bromellite (beryllium oxide), hydrogen atom occupying an oxygen lattice site (HO), 1 in every 36 substituted by HSE06 (remark: doubtful: it includes the strain energy of another functional's geometry) → energy of substitution 9.36 eV
Al₂CuYb in C2/m, scandium atom occupying an ytterbium lattice site (ScYb) (20-fold site), 1 in every 9 substituted by r²SCAN → energy of substitution 0.32 eV
CGeSi₈ in Imm2, arsenic atom occupying a silicon lattice site (AsSi) (site 5 of 8), 1 in every 40 substituted by PBEsol → energy of substitution 0.25 eV
B20 CoSi in P213, Cd substituting for Si, 1 in 16 by AM05 (remark: doubtful: it includes the strain energy of another functional's geometry) → energy of substitution 3.48 eV
In3AlO6 in P-6m2, P substituting for O (next to 4 In), 1 in 18 by MACE-MPA-0 (machine-learned potential) → energy of substitution 4.09 eV
Cu₂Ga₇Sr₃ in C2/m, nickel atom occupying a copper lattice site (NiCu), 1 in every 6 substituted by PBEsol → energy of substitution -0.25 eV
TiPd2Au4 in C2/m, Sc substituting for Ti, 1 in 4 by PBEsol → energy of substitution -0.89 eV
Al₂C₃Ta₂Ti₃ in R3m, tin atom occupying an aluminum lattice site (SnAl) (next to 6 Al, 3 Ta and 3 Ti), 1 in every 8 substituted by SevenNet-l3i5 (machine-learned potential) → energy of substitution 0.26 eV
SnTi₃ in Pm-3m, copper atom occupying a titanium lattice site (CuTi), 1 in every 24 substituted by HSE06 → energy of substitution 0.36 eV
CuInSiTe₄ in I-4, zinc atom occupying a copper lattice site (ZnCu), 1 in every 5 substituted by r²SCAN (remark: doubtful) → energy of substitution 0.26 eV
γ-pentaniobium trisilicide, platinum atom occupying a silicon lattice site (PtSi), 1 in every 12 substituted by PBEsol → energy of substitution 0.72 eV
Cu₄PdSb₃Sr₂ in C222, gallium atom occupying an antimony lattice site (GaSb) (4-fold site), 1 in every 9 substituted by PET-OMat-S (machine-learned potential) → energy of substitution 0.63 eV